PET-MAD-S 1.6+D3(BJ) (machine-learned potential) predicts that Zn6Te5S (space group Cm) (+1% biaxial strain in the (001) plane) has a strain energy of 1.646 meV per atom and an average of the two in-plane principal stresses (tension taken as positive) of 0.991 GPa. WC predicts that CdMg3Te4 (space group P-43m, no. 215) (-1.5% [111] uniaxial strain) has a strain energy of 1.052 meV per atom and a uniaxial tensile stress (negative in compression) of -0.648 GPa. MS1 gives Ruddlesden-Popper Ba2SnO4 (space group I4/mmm) (+1.5% shear strain between [001] and [100]) a strain energy of 0.521 meV per atom and a τ_shear of 0.744 GPa. r2SCAN+D3(BJ) predicts that K5H4F (space group R-3m, no. 166) ([0001], [11-20] shear strain component = +3.6%) has a strain energy of 1.292 meV per atom and a τ_shear of 0.546 GPa. PET-OMat-S (machine-learned potential) gives Zn2Hg2CdSe5 (space group I-4m2, no. 119) ((001)-plane biaxial strain: -2%) a strain energy of 3.453 meV per atom and an average of the two in-plane principal stresses (tension taken as positive) of -1.001 GPa. MACE-MPA-0 (machine-learned potential) predicts that wurtzite-stannite Cu2MgSiSe4 (-2.4% [010] uniaxial strain) has a strain energy of 2.187 meV per atom and a uniaxial tensile stress (negative in compression) of -1.272 GPa. PET-OMAD-S (machine-learned potential) predicts that ReB2-type RuB2 (-1% [0001] uniaxial strain) has a strain energy of 1.984 meV per atom and a uniaxial tensile stress (negative in compression) of -6.997 GPa. r2SCAN+D3(BJ) gives AlSiS (space group R-3m, no. 166) ((0001)-plane biaxial strain: -0.75%) a strain energy of 1.264 meV per atom and an average of the two in-plane principal stresses (tension taken as positive) of -1.262 GPa. DFT-PBEsol gives chalcopyrite ZnSiP2 (space group I-42d, no. 122) ((100)-plane biaxial strain: +1%) a strain energy of 1.513 meV per atom and an average of the two in-plane principal stresses (tension taken as positive) of 1.463 GPa. DFT-r2SCAN predicts that Zn2STe (space group R3m) (+2% biaxial strain in the (10-10) plane) has a strain energy of 6.580 meV per atom and an average of the two in-plane principal stresses (tension taken as positive) of 2.211 GPa. DFT-PBEsol gives rutile GeO2 (space group P42/mnm, no. 136) (+2% [110] uniaxial strain) a strain energy of 4.245 meV per atom and a uniaxial tensile stress (negative in compression) of 7.553 GPa. Stillinger-Weber (force field) gives Zn3CdSe3Te (space group Cm, no. 8) (ε = +3% along [001], all other strain components zero) a strain energy of 7.693 meV per atom and a uniaxial tensile stress (negative in compression) of 3.181 GPa. WC predicts that B3 BeS ((111)-plane biaxial strain: -2%) has a strain energy of 9.022 meV per atom and an average of the two in-plane principal stresses (tension taken as positive) of -4.985 GPa. DFT-r2SCAN gives α-GaAgO2 (-1% [11-20] uniaxial strain) a strain energy of 0.837 meV per atom and a uniaxial tensile stress (negative in compression) of -2.264 GPa. r2SCAN+rVV10 gives GaInCu2Se2Te2 (space group C2, no. 5) ((001)-plane biaxial strain: +1.5%) a strain energy of 3.866 meV per atom and an average of the two in-plane principal stresses (tension taken as positive) of 1.599 GPa. optPBE-vdW predicts that GaInO3 II ((11-20)-plane biaxial strain: +0.8%) has a strain energy of 1.067 meV per atom and an average of the two in-plane principal stresses (tension taken as positive) of 1.987 GPa. PET-MAD-S 1.6+D3(BJ) (machine-learned potential) gives Mg3RbKGeP4 (space group P2, no. 3) (-2.4% [001] uniaxial strain) a strain energy of 1.695 meV per atom and a uniaxial tensile stress (negative in compression) of -0.930 GPa. PET-OMAD-S (machine-learned potential) predicts that AlTlLi2Se4 (space group I-4, no. 82) ((001)-plane biaxial strain: -2%) has a strain energy of 2.228 meV per atom and an average of the two in-plane principal stresses (tension taken as positive) of -0.756 GPa. PET-OMat-S+D3(BJ) (machine-learned potential) gives rock-salt ZnO (space group Fm-3m, no. 225) (+1.5% [001] uniaxial strain) a strain energy of 0.776 meV per atom and a uniaxial tensile stress (negative in compression) of 1.700 GPa. DFT-PBEsol gives ZnTe (space group P6422, no. 181) ([0001], [1-100] shear strain component = +6.75%) a strain energy of 11.17 meV per atom and a τ_shear of 2.096 GPa. PET-OMat-S (machine-learned potential) predicts that B2PSb (space group R3m, no. 160) ((11-20)-plane biaxial strain: +3%) has a strain energy of 23.73 meV per atom and an average of the two in-plane principal stresses (tension taken as positive) of 8.055 GPa. DFT-r2SCAN predicts that Ga2In3P4As (space group Imm2, no. 44) ((001)-plane biaxial strain: -1%) has a strain energy of 1.640 meV per atom and an average of the two in-plane principal stresses (tension taken as positive) of -1.109 GPa. MACE-MPA-0+D3(BJ) (machine-learned potential) gives AgCa2O6I (space group R3, no. 146) (+3% [1-100] uniaxial strain) a strain energy of 3.267 meV per atom and a uniaxial tensile stress (negative in compression) of 2.490 GPa. r2SCAN+rVV10+SOC predicts that Mg2Pb2SnS5 (space group R3m) (+1.2% uniaxial strain along [0001]) has a strain energy of 0.804 meV per atom and a uniaxial tensile stress (negative in compression) of 0.978 GPa.